First-principles data

formula & symmetry & system & functional & remark & result \\
\hline
Ca2Rh3As & R-3m & - & HISS+SOC & - & density of states within about 0.4 eV of the Fermi level 0.354 states/eV per atom \\
YbCu2Si2(100) & I4/mmm & slab thickness = 7.8 Å & DFT-HSE06 & doubtful: it includes the strain energy of another functional's geometry & surface energy 1.41 J/m2 \\
HgMg2Se2Te & P3m1 & - & AK13 & - & mean electron mass 0.24 m_e \\
Nb5IrRh4 & P4/mmm & - & r2SCAN+D3(BJ) & - & density of states within about 0.2 eV of the Fermi level 0.777 states/eV per atom \\